a (111) superlattice of perovskite SrTiO3 and SrZrO3, 2 and 2 cation planes in turn, stress-free, space group Pc
functional: DFT-PBEsol
remark: not checked against measurements
lowest optical phonon frequency at q = 0 (40-atom cell, no non-analytic correction): 67 1/cm
highest optical phonon frequency at q = 0 (40-atom cell, no non-analytical correction): 813 1/cm

GaN in P6_3mc, hexagonal, intrinsic I2 fault on the (0001) plane, periodic images 52 Å apart
functional: HSE06 on r²SCAN geometries
remark: may be wrong, to judge by measurements
calculated bandgap narrowing: 0.076 eV
valence-band offset relative to the perfect crystal (positive when the edge is higher): 0.039 eV
CBM shift relative to the perfect crystal: -0.037 eV

amorphous In-Ga-Zn oxide (In:Ga:Zn = 1:2:1), Zn atom (neighbours O at 1.89, 1.89 and 1.91 Å; H at 1.86 Å; nearest metal Zn at 3.04 Å; 1.86 Å from the defect) at an O vacancy holding two H (charge +1; as H2; the missing O was bonded to 2 In, 1 Ga and 1 Zn; nearest metals Zn at 2.3 Å, In at 2.3 Å, In at 2.5 Å, Ga at 2.5 Å and In at 3.3 Å)
functional: HSE06 on r²SCAN geometries
remark: a learned potential made the glass; this form is never the stable one in HSE06
s-like net spin within the atom's PAW radius: 0.014 electrons
spin-up minus spin-down p occupancy of the atom's PAW sphere: 0.030 electrons
atomic d spin population ρd within the PAW radius: 0.012 electrons

KCu4S3 in P4/mmm, tetragonal, r²SCAN geometry
functional: PBEsol + Boltzmann transport with a constant mean free path
remark: the same calculation in r2SCAN missed its lab check; so anisotropic that a polycrystal's value can lie far from the mean
ordinary RH (B ∥ a, B → 0, 295 K): 12.5 ×10⁻¹⁰ m³/C
low-field ordinary RH (295 K, H ∥ c): 6.17 ×10⁻¹⁰ m³/C
orientation-averaged normal Hall coefficient at 295 K (low field, negative for n-type conduction): 10.4 ×10⁻¹⁰ m³/C

splitting of chemisorbed SiH2F into adsorbed SiHF and a hydrogen adatom on Si-terminated Mo5Si3(110)
functional: harmonic transition-state theory on RPBE//rev-vdW-DF2
remark: the barrier may be too low, as DFT didn't follow the whole path
log₁₀ of the forward rate constant kf (s⁻¹) at 200 °C: 6.9
log₁₀ of the forward rate constant kf (s⁻¹) at 300 °C: 8.0
log₁₀ of the forward rate constant kf (s⁻¹) at 400 °C: 8.7
log10 kb (s⁻¹ per site, unit coverages) at 300 °C: 7.4

Rh in Fm-3m, cubic, P_Rh at the (111) intrinsic stacking fault
functional: DFT (r2SCAN)
Bader charge on P at the site closest to the fault plane: -0.07 e
nearest-neighbour distance of P at the site closest to the fault plane: 2.474 Å
Bader charge of P far from the fault: -0.10 e
shortest bond length of P in the bulk-like region away from the fault: 2.662 Å
relaxation volume Ω_rel in the bulk-like region distant from the fault: -1.7 Å^3

transition state of the gas-phase silylation Ir(MeCp)(cod) + SiH4 → Ir(SiH3)(cod) + MeCpH, singlet path, step 2 of 2; MeCpH: 1-methylcyclopentadiene, cod: 1,5-cyclooctadiene
functional: ωB97X-D3(BJ)
H-C internuclear distance for the bond formed in going from reactants to products: 1.52 Å
H-C Mayer bond order (bond formed by the reaction): 0.41

amorphous InGaZnO4, O atom (of a hydroxyl; neighbours Zn at 2.03 Å (which has 4 O), In at 2.19 Å (5 O), Zn at 2.42 Å (5 O); H at 0.977 Å; 0.98 Å from the defect) at interstitial H (charge +1; as a hydroxyl; nearest metals Ga at 2.3 Å, Zn at 2.5 Å, Zn at 2.5 Å, In at 2.6 Å and Zn at 2.7 Å), 1 eV broadening, energy scale calibrated to ZnO's measured peak
functional: r²SCAN with a full core hole
remark: such values missed their lab check; a learned potential made the glass
oxygen K-edge photoabsorption onset (defined by σ reaching 0.25 Mb): 533.26 eV
centre of gravity of the oxygen K-edge X-ray absorption spectrum over 528–548 eV: 539.06 eV
photon energy of the 1st of 2 absorption maxima at the oxygen K edge: 536.1 eV
E_peak (O K-edge XAS, 2nd of 2 peaks): 538.4 eV

OH⁻ attack on SiH(GeH3)2–H (molecular model of SiGe) in water with rupture of the Si–H bond, with 3 extra explicit water molecules and 1 M etchant, via an associative route
functional: PBE0-D3(BJ)/SMD//B3LYP-D4
remark: this method missed its lab check; in ωB97M-V/SMD it lies below a neighboring minimum, so is no barrier from that side
free energy of the third activated complex (H transfer) relative to the sum of the individual reactant free energies at 25 °C: 52.9 kJ mol⁻¹

a-In–Ga–Zn–O with cation ratio In:Ga:Zn = 4:2:3, O atom (neighbours Ga at 1.84 Å (which has 3 O), Zn at 1.90 Å (4 O), In at 2.14 Å (5 O); 2.23 Å from the defect) at an O vacancy holding two H (charge 0; as two H on metals; the missing O was bonded to 2 In and 2 Ga; nearest metals Ga at 1.7 Å, Ga at 2.2 Å, In at 2.4 Å, In at 2.4 Å and Zn at 3.6 Å)
functional: DFT (r2SCAN)
remark: such values missed their lab check; a learned potential made the glass
¹⁷O quadrupolar coupling constant C_Q: 5.49 MHz
electric-field-gradient (EFG) asymmetry η: 0.13

Mo(110)-(2×1) with 0.5 ML of O in threefold hollow sites, C atom (bonded to H, O and 2 C) of intact adsorbed AlMe2(OiPr), surface concentration Γ = 0.89 nm⁻²
functional: r²SCAN ΔSCF on r²SCAN+rVV10 geometries
remark: not checked against measurements; at best metastable, as a reacted form is lower
core-level C 1s binding-energy shift (relative to C bonded to H, O and 2 C in gaseous AlMe2(OiPr), after adding the adsorbate-free surface's work function): -0.69 eV
initial-state part of the C 1s shift (relative to C bonded to H, O and 2 C in gaseous AlMe2(OiPr), after adding the adsorbate-free surface's work function): 1.39 eV
final-state (screening) part of the C 1s shift (relative to C bonded to H, O and 2 C in gaseous AlMe2(OiPr), after adding the adsorbate-free surface's work function): -2.08 eV

diamond-cubic Ge, W_Ge defect, neutral defect with 2 unpaired electrons, concentration 1 × 10²⁰ cm⁻³
functional: HSE06 (partly with r²SCAN force constants) + T-matrix and Boltzmann transport
remark: the same calculation in r2SCAN missed its lab check; leaves out scattering by the defect's spin or reorientation; from a small supercell, whose images affect the defect strongly
average rate of phonon scattering by defects at 0.5 THz from bond-stiffness changes alone: 0.037 ns⁻¹
average rate of phonon scattering by defects at 1 THz from bond-stiffness changes alone: 0.69 ns⁻¹
average rate of phonon scattering by defects at 1.5 THz from bond-stiffness changes alone: 5.3 ns⁻¹
average rate of phonon scattering by defects at 2 THz from bond-stiffness changes alone: 64 ns⁻¹
average rate of phonon scattering by defects at 3 THz from bond-stiffness changes alone: 52 ns⁻¹
average rate of phonon scattering by defects at 4 THz from bond-stiffness changes alone: 12 ns⁻¹

the aqueous cleavage of the Si-Si bond of Si(OSiH3)2(SiH3)-SiH3 (a cluster model of silicon under its native oxide) by OH⁻, 3 further explicit waters, etchant at 1 mol/L, associative path
functional: ωB97M-V/C-PCM//B3LYP-D4
remark: this method missed its lab check; the change with temperature is unreliable; rough, as its top isn't a saddle
log10(k_Eyring/s⁻¹) per bond at 80 °C with 1 mol/L etchant: 5.0

(Sr, Si)-codoped w-AlN with Sr on 4.17% and Si on 4.17% of cation sites, single-domain, fully relaxed Al44Sr2Si2N48 supercell, one special quasi-random structure
functional: DFT (r2SCAN)
remark: not checked against measurements
piezoelectric stress constant e33: 1.46 C/m2
piezoelectric stress constant e31: -0.49 C/m2
piezoelectric stress constant e15: -0.35 C/m2
e31,f: -0.92 C/m2

gaseous RuI4, name: ruthenium tetraiodide
functional: B2GP-PLYP-D3(BJ)//ωB97X-D3(BJ)
remark: not checked against measurements; spin-contaminated; probably a little low, as the bonds to iodine come out too short
vertical electron affinity EA_v: 2.62 eV

NH2N(a) → NH2(a) + N(a) on the Ir(211) facet
functional: r²SCAN+rVV10//rev-vdW-DF2
remark: the same calculation in rev-vdW-DF2 missed its lab check
reaction barrier measured from the adsorbed reactant: 0.62 eV